Computed values

ferroelectric orthorhombic hafnium oxide, substitutional Y on the Hf site adjacent to substitutional Mg on the Hf site (Y_Hf–Mg_Hf)
functional: hybrid DFT (HSE06)
metastable (-/2-) level relative to the valence band maximum: 1.87 eV
metastable (-/2-) level's depth below the conduction band minimum: 4.22 eV
metastable (2-/3-) level relative to the valence band maximum: 1.40 eV
metastable (2-/3-) level's depth below the conduction band minimum: 4.69 eV

monoclinic zirconia, interstitial F atom adjacent to substitutional C on the O site (F_i–C_O)
functional: DFT (r2SCAN)
remark: C_O–F_i(+2) can rearrange into a lower defect; C_O–F_i can rearrange into a lower defect
metastable (2+/+) level relative to the valence band maximum: 2.50 eV

alpha-alumina, substitutional C on the Al site adjacent to substitutional C on the Al site (C_Al–C_Al)
functional: hybrid DFT (HSE06)
remark: C_Al–C_Al(-4) may not be converged
metastable (3-/4-) level relative to the valence band maximum: 5.90 eV
metastable (3-/4-) level's depth below the conduction band minimum: 2.20 eV
metastable (4-/5-) level relative to the valence band maximum: 7.75 eV
metastable (4-/5-) level's depth below the conduction band minimum: 0.36 eV

ordered Hf0.5Zr0.5O2 [Pc], O vacancy adjacent to an O vacancy (V_O–V_O), an ordered alloy
functional: DFT (r2SCAN)
metastable (4+/3+) level relative to the valence band maximum: 2.95 eV
metastable (3+/2+) level relative to the valence band maximum: 2.84 eV
metastable acceptor ionization energy (0/-): 4.13 eV
metastable (-/2-) level relative to the valence band maximum: 4.13 eV
metastable (2-/3-) level relative to the valence band maximum: 4.52 eV
metastable (3-/4-) level relative to the valence band maximum: 4.39 eV

alpha-quartz SiO2 [P3221], P on Si's site
functional: hybrid DFT (HSE06)
metastable (+/0) level relative to the valence band maximum: 6.40 eV
metastable donor ionization energy (+/0): 1.39 eV
metastable acceptor ionization energy (0/-): 5.66 eV
metastable (0/-) level's depth below the conduction band minimum: 2.13 eV